Calculated properties

## Tl2PdCl3Br (Amm2), +1.6% uniaxial strain along [001]
MACE-MPA-0 (machine-learned potential) results
energy relative to the unstrained cell: 0.332 meV/atom
uniaxial stress, positive in tension: 0.203 GPa

## orthorhombic V2O5 (Pmmn), +3% equibiaxial strain in (100)
r2SCAN+rVV10 results
energy relative to the unstrained cell: 8.178 meV/atom
mean in-plane stress, positive in tension: 3.228 GPa

## bixbyite In2O3 (Ia-3), +1.2% biaxial strain in the (001) plane
DFT (PBEsol) results
energy relative to the unstrained cell: 2.761 meV/atom
mean in-plane stress, positive in tension: 2.781 GPa

## Cs2VI3F (Immm), +1% uniaxial strain along [010]
PET-OMat-S (machine-learned potential) results
energy relative to the unstrained cell: 0.353 meV/atom
uniaxial stress, positive in tension: 0.304 GPa

## HfS3 (P21/m), uniaxial strain ε = +1.5% along [010]
rVV10 results
energy relative to the unstrained cell: 2.017 meV/atom
uniaxial stress, positive in tension: 2.033 GPa

## Ba3NiO4 (R-3c), ε = +2.4% along [11-20], all other strain components zero
rigid-ion Morse (force field) results
energy relative to the unstrained cell: 3.503 meV/atom
uniaxial stress, positive in tension: 2.371 GPa

## ordered Mg0.25Zn0.25Cd0.5Te (Cm), -3% equibiaxial strain in (010)
DFT (LDA) results
energy relative to the unstrained cell: 12.18 meV/atom
mean in-plane stress, positive in tension: -2.046 GPa

## ZrAuAl (P63/mmc), uniaxial strain ε = +1.5% along [11-20]
PET-OMAD-S (machine-learned potential) results
energy relative to the unstrained cell: 1.938 meV/atom
uniaxial stress, positive in tension: 2.304 GPa

## In3GaSe2S2 (R3m), -1% biaxial strain in the (0001) plane
r2SCAN+D3(BJ) results
energy relative to the unstrained cell: 1.735 meV/atom
mean in-plane stress, positive in tension: -1.056 GPa

## Pb3SnSTe3 (R3m), uniaxial strain ε = -1% along [0001]
DFT (r2SCAN) results
energy relative to the unstrained cell: 0.581 meV/atom
uniaxial stress, positive in tension: -0.356 GPa

## Mg2Si (Fm-3m), -1% equibiaxial strain in (111)
DFT (PBEsol) results
energy relative to the unstrained cell: 1.816 meV/atom
mean in-plane stress, positive in tension: -1.395 GPa

## RbO2Cl (Cmcm), +1.8% [001]/[100] shear strain
DFT (r2SCAN) results
energy relative to the unstrained cell: 0.115 meV/atom
shear stress: 0.099 GPa